First-principles data

PBE0-D3(BJ) on r²SCAN+rVV10 geometries run on non-crystalline Al2SiO5, reaction Si-O + H2O → Si-OH + H-O of one molecule with one Si-O bond, at one 1.66 Å bond picked as typical, with the attacked Si bonded to 4 O, and the leaving O to 1 Si and 2 Al at angles of 106° and 116° to the bond (remark: barely checked against measurements; a learned potential made the glass; other bonds change too; probably about 0.2 eV too low, to judge by coupled cluster on molecules; the search is unsure in glasses with a metal; the highest of 2 saddles; includes the molecule's move from another atom, where it may react more easily; the attacked bond doesn't fully break; a higher saddle may lie on the way) finished: barrier height from the molecule's lowest-energy configuration adjacent to the bond = 2.12 eV
DFT-r2SCAN run on germanium substituting for gallium together with added hydrogen near the amorphous HfO2/amorphous InGa3Zn2O8 interface, 3.3 Å into the amorphous InGa3Zn2O8 from interface 1 (remark: one site in one model; includes a wider rearrangement of the stack; not checked against measurements) finished: passivation energy with respect to molecular H2 for EF at midgap of amorphous InGa3Zn2O8 (exothermic < 0) = -1.56 eV
DFT (LDA) run on Ti-substituted HfO2 (monoclinic, P21/c) with a Ti cation fraction of 6.25%, clamped to the polar phase's (001) plane at +3% biaxial strain, in its own lowest orientation, one quasi-random Hf30Ti2O64 cell (remark: not checked against measurements) finished: computed band gap (counting any defect levels) = 2.99 eV
DFT-r2SCAN run on Hf0.5Zr0.5O2 (polar orthorhombic Pca2₁) doped with Ga on 12.5% of the cation sublattice and charge-balanced by vacancies on 3.12% of O sites, stress-free, one quasi-random Hf14Zr14Ga4O62 cell (remark: the polar phase is strongly distorted) finished: mean strain-clamped static permittivity, electronic plus ionic = 24.6, static relative permittivity εr along the long axis a at constant strain = 20.1, constant-strain static dielectric constant, b-axis component = 25.4, polar-axis (c) static dielectric constant, strain-clamped = 28.3
r²SCAN+rVV10//rev-vdW-DF2 run on the reaction H2O* + F* → HF* + OH* on Ru(0001) (remark: the same calculation in rev-vdW-DF2 missed its lab check; a lower minimum lies just before the saddle) finished: Ea relative to separately adsorbed reactants = 0.32 eV
DFT-r2SCAN run on wurtzite GaN co-doped with Li (8.33% of cation sites) and Si (16.7% of cation sites), stress-free, one quasi-random Ga36Si8Li4N48 cell, single domain (remark: the same calculation in r2SCAN+rVV10 missed its lab check) finished: piezoelectric charge coefficient (d33) = 2.5 pm/V, piezoelectric charge coefficient (d31) = -1.2 pm/V, piezoelectric charge coefficient (d15) = -2.6 pm/V, piezoelectric strain coefficient d33,f of a laterally clamped film, along c = 1.93 pm/V
DFT-r2SCAN run on a-InZnO (In:Zn = 1:3), O atom (bonded to 2 In and 2 Zn; 3.28 Å from the defect) at an O vacancy (charge 0; the missing O was bonded to 1 In and 3 Zn; nearest metals Zn at 1.8 Å, Zn at 1.8 Å, Zn at 1.8 Å, In at 2.2 Å and Zn at 3.1 Å) (remark: such values missed their lab check; a learned potential made the glass; includes a lasting rearrangement of the glass) finished: ¹⁷O C_Q = 1.68 MHz, ηQ = 0.73
r²SCAN+rVV10 run on bare CoSi2(111), ending in a Si-Co-Si trilayer, Cl atom (bonded to Zr; one of 2 alike) of intact adsorbed ZrCl4, coverage 0.91 per nm² (remark: at best metastable, as a reacted form is lower) finished: bond length d(Cl-Zr) = 2.37 Å, z coordinate relative to the highest non-hydrogen atom of the slab without adsorbate = 3.2 Å
binary-encounter-Bethe (BEB) theory on Hartree-Fock orbitals with an ωB97M-V threshold run on gaseous VMe4, name: tetramethylvanadium (remark: not checked against measurements; Hartree-Fock's electronic state may differ from DFT's) finished: total electron-impact ionization cross section at 8 eV = 0.0587 Å², total electron-impact ionization cross section at 10 eV = 0.274 Å², total electron-impact ionization cross section at 12 eV = 0.678 Å², total electron-impact ionization cross section at 15 eV = 1.97 Å², total electron-impact ionization cross section at 20 eV = 5.74 Å², total electron-impact ionization cross section at 30 eV = 10.8 Å²
optB88-vdW//rev-vdW-DF2 run on elementary step CH2CHC* → CHCHC* + H* at the Al/Sc-terminated (111) surface of Al3Sc (remark: the same calculation in rev-vdW-DF2 missed its lab check) finished: reaction barrier measured from the adsorbed reactant = 0.55 eV
rev-vdW-DF2 run on the reaction CH3N(CH3)CH2C(CH2)O* → CH3N(CH3)CHC(CH2)O* + H* on Ni-terminated δ-Ni2Si(100) (axes b < a < c) (remark: not checked against measurements) finished: reaction energy with each species adsorbed separately = 0.41 eV
ωB97M-V without VV10//ωB97X-D3(BJ) run on gaseous W(C6H6)2, name: bis(benzene)tungsten (remark: not checked against measurements) finished: static isotropic electronic polarizability α_iso = 25.5 Å³